Computed values

At the AMSET without the carriers' screening of phonons (r²SCAN's bands fitted to HSE06's, with spin-orbit coupling) level, ordered Mg0.75Hg0.25Te (R3m) (temperature: 300, bands: hse06, carriers: electrons, doping: 19) shows an electron mobility at room temperature (AMSET) of 247 cm2/V·s, an AMSET-calculated n-type mobility at room temperature along the axis with the second-highest mobility of 312 cm2/V·s, a Fröhlich scattering fraction for electrons in the impurity-free crystal at room temperature of 97 %, an electron POP scattering rate at room temperature (undoped crystal) of 48.3 per ps, a μ_n from AMSET at room temperature and 10¹⁹ electrons/cm³ of 145 cm2/V·s and an n-type electrical conductivity from AMSET at a carrier density of 10¹⁹ cm⁻³ and T = 300 K of 233 S/cm.

At the r2SCAN level, hafnium lead carbide MAX phase shows a r2SCAN electron-phonon resistivity at room temperature in the lowest-resistivity direction of 12.30 μΩ-cm.

At the r2SCAN level, Ca3GeO5 (P6_3mc) shows a G-modulus of 51 GPa and an elastic modulus (E) of 130 GPa.

At the HSEsol level, CuAu-ordered InGaSb2 (P-4m2) shows a calculated minimum vertical gap between the valence and conduction bands of 0.43 eV, a calculated fundamental gap including spin–orbit effects of 0.17 eV, a ρ_calc of 5.75 g cm⁻³ and an energy above the convex hull of competing phases of 17 meV/atom. Measurements on Ga0.5In0.5Sb (alloy, F-43m) find a band gap of 0.43 eV and a band gap of 0.34 eV.

At the r2SCAN level, the yttrium nickel aluminum silicide Y2Ni4AlSi3 (P-4m2) shows a γ_min for Γ-point modes with ω > 50 cm⁻¹ of 1.42, a mode Grüneisen parameter of the highest-frequency zone-center phonon of 1.98, a slope of wavenumber versus pressure for the highest mode at the Brillouin zone centre of 4.92 cm⁻¹ per GPa, a maximum zone-center phonon frequency without the nonanalytic correction of 360 cm^-1, a Raman pressure coefficient ∂ω/∂p (highest-frequency Raman line) of 4.92 cm⁻¹ per GPa and a bulk modulus under hydrostatic pressure of 145 GPa.

According to r²SCAN+rVV10, the (104) surface of RbTl2Sn2 (I4/mmm) has a γ_surf of 0.54 J m-2.

According to r²SCAN, from the Fermi surface, the titanium phosphide Ti5P3 (Pnma) has an average plasma frequency ω_p of 1.86 eV.

According to r2SCAN, Li5Cd7 intermetallic (C2/m) has an atomic volume of 18.7 Å³ per atom.

According to an independent-particle absorption spectrum (r²SCAN+rVV10, shifted to HSE06's gap), Al2GeSe (I-42d) (gap: HSE06, wavelength: 589, thickness: 500) has a calculated absorption onset relative to the band gap of 0.65 eV, a RI at 589 nm of 3.44 and a Δn(589 nm) of 0.100.

According to Boltzmann transport at a constant relaxation time (r²SCAN's bands fitted to HSE06's, with spin-orbit coupling), the calcium zinc phosphide CaZn2P2 (P-3m1) (temperature: 600, bands: hse06, doping: 19) has a thermoelectric power from the band structure alone for 10¹⁹ electrons/cm³ at 600 K of -413 uV/K, a conductivity mass of electrons (n = 10¹⁹ cm⁻³, T = 600 K) of 0.34 m_0, an n-type complexity factor N_v*K* at 600 K and n = 10¹⁹ cm⁻³ of 6.9, a peak thermoelectric power factor (PF) for electrons at 600 K with a constant relaxation time of 10 fs of 48.5 μW/(cm K²), a doping-optimised n-type power factor along the most favourable axis at 600 K for a 10 fs scattering time of 69.5 μW/(cm K²) and an n-type power factor anisotropy at 600 K (best-axis peak over worst-axis value at the same doping) of 10.4.

At the r2SCAN level, the (130) surface plane of β-molybdenum monoboride (Cmcm) shows a WF of 4.71 eV.

At the r2SCAN level, CaPd2Al intermetallic (P6_3/mmc) shows a 300 K resistivity of 8-nm-wide square nanowires from r2SCAN, corrected for spin-orbit interaction where applicable of 14.7 μΩ-cm, an electron transport relaxation time τ_tr at room temperature (Drude model, r2SCAN, incl. any SOC correction) of 14.0 fs, a phonon-limited resistivity at 77 K from the Ziman formula (r2SCAN, including any spin-orbit correction) of 1.64 μΩ-cm, a bare plasma frequency from the r2SCAN functional, after any correction for spin-orbit effects of 6.26 eV, a temperature coefficient of the phonon-limited resistivity at room temperature (r2SCAN, with any spin-orbit correction) of 0.355 % per K and a resistivity anisotropy ρ_max/ρ_min (r2SCAN, with any spin-orbit correction) of 2.25.

According to r²SCAN+rVV10, Hf2ZnN (Cmcm) has a ρ_calc of 12.23 g cm⁻³, an energy above the convex hull of competing phases of 43 meV/atom, an E_coh of 6.10 eV per atom and a D(E_F) of 0.40 per eV per atom.

At the PBEsol+DMFT at 600 K with no U on the anions, paramagnetic, at long wavelengths level, PdMnSeO6 (P-31c) shows a long-wavelength refractive index from DMFT of 2.79.

According to r2SCAN, Ru3AlSi2 (P4/mmm) has an atomic volume of 12.6 Å³ per atom.

According to r²SCAN+U, the strontium vanadium oxide SrV2O5 (Pmmn) (remark: without scattering by spins) has an a-axis lattice thermal conductivity κ_lat at room temperature (r2SCAN+U, phonon BTE) of 10.06 W/m-K, a κ_lat,b (300 K, BTE, r²SCAN+U) of 7.10 W/m-K, a phonon thermal conductivity in the c direction at room temperature from the BTE with r2SCAN+U force constants of 4.58 W/m-K, a lattice thermal conductivity along the most conductive direction at room temperature (BTE, r2SCAN+U) of 10.06 W/m-K and an average lattice thermal conductivity of the isotopically pure crystal at room temperature (BTE, r2SCAN+U) of 7.27 W/m-K.

According to r2SCAN, the (100) surface plane of Ti4CO (I-4m2) has a γ_surf of 1.91 J m-2.

At the r2SCAN level, ordered Mg0.8Hg0.2Se (R3m) shows a ρ_calc of 4.27 g cm⁻³, an energy above the convex hull of competing phases of 12 meV/atom and an E_coh of 3.21 eV per atom.

At the r2SCAN level, Ti4GaN2 (Cmcm) shows a minimum over directions of the phonon-limited resistivity ρ at room temperature (r2SCAN, with SOC correction if any) of 19.14 μΩ-cm.

According to PBEsol+DMFT at 600 K with no U on the anions, Fe2GeO4 (Fd-3m) has an E(α = 5 μm⁻¹) in DMFT (insulator) of 3.0 eV, an absorption coefficient at a wavelength of 633 nm from dynamical mean-field theory of 0.8 per μm, a reflectivity at 633 nm (DMFT) of 14 %, an energy gap of the paramagnetic state in the DFT+DMFT calculation of optical properties of 0.7 eV and a DMFT-calculated solar absorptivity at a film thickness of 200 nm of 19.7 %. As measured, it has an optical gap of 2.3 eV (spinel, single crystal, approximate, optical absorption edge).

At the r2SCAN level, samarium aluminate perovskite shows a r2SCAN phonon thermal conductivity in the a direction at room temperature from Boltzmann transport theory of 8.46 W/m-K, a lattice thermal conductivity along the b axis at room temperature (BTE, r2SCAN) of 7.61 W/m-K, a c-axis lattice thermal conductivity at room temperature from the Boltzmann transport equation with r2SCAN of 9.84 W/m-K, a phonon mean free path at 50% cumulative lattice thermal conductivity at room temperature (BTE, r2SCAN) of 57.2 nm, an average lattice thermal conductivity κ_L at room temperature without isotope scattering (Boltzmann transport equation, r2SCAN) of 8.75 W/m-K and a Γ_4ph/Γ_total of heat-carrying phonons at room temperature (r2SCAN, BTE) of 6.2 %.

At the PBEsol level, the titanium indium oxide Ti6In2O (C2/m) shows an atomic volume of 15.7 Å³ per atom.

According to r²SCAN+rVV10, PbZrO4 (Cmmm) has an atomic volume of 13.4 Å³ per atom.

According to r²SCAN, for the best-conducting or the mean polarisation, the indium tantalum nitride InTa3N4 (Pm-3m) (remark: above a zero of ε1 at 3.54 eV that is too damped to count) has an energy of the lowest-lying plasmon mode for the most conducting or the mean polarization of 15.59 eV.